DFT results

| formula | space group | system | method | remark | result | experiment |
|---|---|---|---|---|---|---|
| GeSi$_{4}$Sn | P3m1, no. 156 | +1.6% [0001] uniaxial strain, lateral dimensions fixed | PBEsol | - | density of states within about 0.4 eV of the Fermi energy 0.117 states/eV per atom; ΔE vs. the undeformed cell 2.835 meV atom⁻¹; uniaxial stress (tension positive) 2.467 GPa | - |
| antiperovskite Mn$_{4}$N | Pm-3m, no. 221 | - | HSE06 | - | density of states within about 0.4 eV of the Fermi energy 0.518 states/eV per atom; degree of spin polarisation around E$_{F}$ -81.42 %; largest on-site spin moment 4.176 Bohr magnetons | ordered moment 3.85 μB (ε, for Mn, 77 K, corner site Mn I (0,0,0), neutron diffraction) |
| titanium nickel palladium germanide Ti$_{3}$NiPd$_{2}$Ge$_{3}$ | Amm2, no. 38 | - | HSEsol | - | density of states within about 0.4 eV of the Fermi energy 0.358 states/eV per atom; mixing energy relative to TiPdGe and TiNiGe in the P-62m structure 1.415 meV atom⁻¹ | - |
| silver copper hafnium selenide AgCuHfSe$_{3}$ | Cmcm, no. 63 | in the unit cell of InCuHfSe$_{3}$ | LDA | - | density of states within about 0.4 eV of the Fermi energy 0.103 states/eV per atom | - |
| Ru3CdSiGe | I4/mmm | - | PBEsol | - | density of states within about 0.4 eV of the Fermi energy 0.643 states/eV per atom; G$_{Hill}$ 80.15 GPa; VRH-averaged elastic modulus E 212.9 GPa; elastic constant C$_{11}$ 341.2 GPa; elastic constant C$_{12}$ 164.3 GPa; elastic constant C$_{13}$ 144.6 GPa | - |
| BrI$_{3}$OTlW | Cm, no. 8 | - | r²SCAN+rVV10 | - | density of states within about 0.4 eV of the Fermi energy 0.473 states/eV per atom; Γ-point frequency of the computational cell's topmost phonon branch 413.0 cm^-1; mixing energy relative to WTlOBr$_{4}$ and WTlOI$_{4}$ in the C2/m structure 0.878 meV atom⁻¹ | - |
| Nb4VGe | Amm2 | - | HSE06 | - | density of states within about 0.4 eV of the Fermi energy 0.679 states/eV per atom; Γ-point frequency of the computational cell's topmost phonon branch 265.5 cm^-1 | - |
| V-Mn-Co compound V$_{3}$Mn$_{2}$Co | P4/mmm, no. 123 | - | r2SCAN | doubtful: the cell isn't fully relaxed | density of states within about 0.4 eV of the Fermi energy 0.861 states/eV per atom; degree of spin polarisation around E$_{F}$ 13.48 %; largest on-site spin moment 2.527 Bohr magnetons | - |
| strontium bismuth molybdenum hydride Sr$_{4}$BiMoH$_{4}$ | Cmmm, no. 65 | - | HISS | - | density of states within about 0.4 eV of the Fermi energy 0.139 states/eV per atom; degree of spin polarisation around E$_{F}$ 18.00 %; Γ-point frequency of the computational cell's topmost phonon branch 1008 cm^-1; largest on-site spin moment 4.546 Bohr magnetons | - |
| AlBGaInSb$_{4}$ | Pm, no. 6 | - | LAK | - | density of states within about 0.4 eV of the Fermi energy 0.051 states/eV per atom | - |
| CuAu-I-type MnNi | - | - | rMS-RPBEl | - | density of states within about 0.4 eV of the Fermi energy 0.807 states/eV per atom; largest on-site spin moment 3.549 Bohr magnetons | - |
| Y4Ir2AgAuC2 | I4/mmm | - | WC | - | density of states within about 0.4 eV of the Fermi energy 0.370 states/eV per atom | - |
| IrO2 | Pa-3 | - | mBEEF | - | density of states within about 0.4 eV of the Fermi energy 0.614 states/eV per atom | - |
| OSeTi$_{2}$ | P-62m, no. 189 | - | BEEF-vdW | - | density of states within about 0.4 eV of the Fermi energy 0.338 states/eV per atom | - |
| Zr-Ta-Al-Ga compound Zr$_{4}$Ta$_{4}$Al$_{3}$Ga | Amm2, no. 38 | - | PBEsol | - | density of states within about 0.4 eV of the Fermi energy 0.795 states/eV per atom | - |
| Ge$_{3}$Mo$_{8}$Si | P422, no. 89 | - | HSE06 | - | density of states within about 0.4 eV of the Fermi energy 0.618 states/eV per atom; Γ-point frequency of the computational cell's topmost phonon branch 423.6 cm^-1; mixing energy relative to Mo$_{2}$Si and Mo$_{2}$Ge in the I4/mcm structure 6.869 meV atom⁻¹ | - |
| Ti-Mo-Ni compound TiMo$_{2}$Ni$_{9}$ | Fmmm, no. 69 | - | LDA | - | density of states within about 0.4 eV of the Fermi energy 0.691 states/eV per atom | - |
| chromium tungsten antimonide Cr$_{3}$WSb$_{8}$ | P422, no. 89 | - | PBEsol+SOC | - | density of states within about 0.4 eV of the Fermi energy 0.657 states/eV per atom; largest on-site spin moment 3.202 Bohr magnetons; magnitude of the largest atomic orbital magnetic moment 0.039 Bohr magnetons | - |
| Nb$_{2}$Se$_{3}$Te | P-6m2, no. 187 | - | r²SCAN+rVV10 | - | density of states within about 0.4 eV of the Fermi energy 0.773 states/eV per atom | - |
| Mg-Cu-Al-Zn compound Mg$_{8}$Cu$_{2}$AlZn | P422, no. 89 | uniaxial [001] strain of +0.5% | HSE06 | - | density of states within about 0.4 eV of the Fermi energy 0.315 states/eV per atom | - |
| hafnium germanide HfGe | P2$_{1}$/m, no. 11 | - | r2SCAN | - | density of states within about 0.4 eV of the Fermi energy 0.335 states/eV per atom; Γ-point frequency of the computational cell's topmost phonon branch 246.0 cm^-1 | - |
| rhodium aluminum silicide Rh$_{2}$AlSi$_{2}$ | C2/m, no. 12 | - | BLYP | - | density of states within about 0.4 eV of the Fermi energy 0.244 states/eV per atom | - |
| NiPt2Au9 | C2/m | - | MS-B86bl | - | density of states within about 0.4 eV of the Fermi energy 0.547 states/eV per atom | - |
| Pt-Cd-Ag compound Pt$_{3}$CdAg | P2/m, no. 10 | - | WC | - | density of states within about 0.4 eV of the Fermi energy 0.586 states/eV per atom | - |
| Ca-Ag compound CaAg$_{5}$ | F-43m, no. 216 | - | TPSS | - | density of states within about 0.4 eV of the Fermi energy 0.407 states/eV per atom | - |
| AsP$_{2}$S$_{3}$Sc$_{6}$ | C2/m, no. 12 | - | HSE06 | - | density of states within about 0.4 eV of the Fermi energy 0.318 states/eV per atom; Γ-point frequency of the computational cell's topmost phonon branch 355.9 cm^-1; mixing energy relative to Sc$_{2}$AsS and Sc$_{2}$PS in the R-3m structure 1.726 meV atom⁻¹ | - |
| Ti2Pt2S3Se5 | Pm | - | rVV10 | - | density of states within about 0.4 eV of the Fermi energy 0.313 states/eV per atom | - |
| Ta-Nb-Au compound TaNbAu$_{10}$ | C2/m, no. 12 | - | r²SCAN+D3(BJ)-ATM | - | density of states within about 0.4 eV of the Fermi energy 0.646 states/eV per atom; mixing energy relative to NbAu$_{5}$ and TaAu$_{5}$ in the Cmmm structure -0.827 meV atom⁻¹ | - |
| Au-In-Cu compound Au$_{4}$In$_{7}$Cu | P-43m, no. 215 | - | MS-PBEl | - | density of states within about 0.4 eV of the Fermi energy 0.373 states/eV per atom | - |
| lanthanum rhodium platinum boride LaRh$_{2}$PtB | P4/mmm, no. 123 | - | r2SCAN | - | density of states within about 0.4 eV of the Fermi energy 0.211 states/eV per atom | - |
| Ga$_{2}$Ge$_{3}$InLa$_{3}$Y$_{3}$ | C2, no. 5 | -1.5% equibiaxial strain in (001) | HISS | - | density of states within about 0.4 eV of the Fermi energy 0.534 states/eV per atom; ΔE vs. the undeformed cell 5.948 meV atom⁻¹; ⟨σ$_{∥}$⟩ (tension positive) -2.516 GPa | - |
| LaYInGe | Amm2 | - | r2SCAN | - | density of states within about 0.4 eV of the Fermi energy 0.689 states/eV per atom; Γ-point frequency of the computational cell's topmost phonon branch 169.8 cm^-1 | - |